Calculated properties

anatase TiO2 [I41/amd], vanadium (V, which isn't a vacancy) on Ti's site, net spin 1 μB at charge +2 and 0 μB at charge +1 by DD-r2SCAN (remark: the same atoms are lower as another defect; such values missed their lab check) → ħω_eff, charge state q = +2, along the +2/+1 configuration coordinate 38 meV, ΔE<sub>rel</sub> at q = +1, initial geometry q = +2 1.46 eV, S (q = +1, from the q = +2 geometry) 29, ħω_eff, charge state q = +1, along the +2/+1 configuration coordinate 45 meV, spectral width of the emission at T = 0 K (e⁻ capture, initial q = +2) 0.63 eV